Simulation summary

cubic C(111) on SrAgP(0001) / r2SCAN+rVV10 / shortest distance across: 1.85 Å
Ni3N(0001) on rhombohedral LaAlO3(01-12) / r2SCAN+rVV10 / shortest distance across: 1.86 Å
KTaO3(110) on Bi2Te3(0001) / r2SCAN+rVV10 / shortest distance across: 3.54 Å
YPt2(110) on Cu2O(110) / r2SCAN+rVV10 / shortest distance across: 2.10 Å
LaTe(100) on Bi4Ge3O12(100) / r2SCAN+rVV10 / shortest distance across: 2.31 Å / interface dipole: -1.33 eV
NdS(100) on ScAlN2(110) [wurtzite (10-10)] / r2SCAN+rVV10 / shortest distance across: 2.45 Å / interface dipole: 0.15 eV
Pd(110) on Sc2Se3(001) / r2SCAN+rVV10 / shortest distance across: 2.56 Å / interface dipole: 0.31 eV
P21/c As2Se3(010) on P6222 CrSi2(10-10) / r2SCAN+rVV10 / shortest distance across: 2.41 Å
ZrRu(110) on BaGeO3(001) / r2SCAN+rVV10 / shortest distance across: 2.17 Å / interface dipole: 2.95 eV
LaPd3(100) on PbS(100) / r2SCAN+rVV10 / shortest distance across: 2.82 Å / interface dipole: -1.21 eV
ScAl3(110) on Sc4C3(110) / r2SCAN+rVV10 / shortest distance across: 1.94 Å
YMg(110) on Y2O3(110) / r2SCAN+rVV10 / shortest distance across: 2.16 Å / interface dipole: 2.61 eV
Ti2O3(01-12) on cubic HfO2(110) / r2SCAN+rVV10 / shortest distance across: 1.87 Å / interface dipole: 0.51 eV
Pa-3 PdSb2(110) on Imma MgB7(011) / r2SCAN+rVV10 / shortest distance across: 2.16 Å / interface dipole: -0.68 eV
NbAs(101) on LuPO4(100) / r2SCAN+rVV10 / shortest distance across: 2.23 Å / interface dipole: 0.28 eV
Sn(100) on VFeSb(110) / r2SCAN+rVV10 / shortest distance across: 2.65 Å / interface dipole: -0.07 eV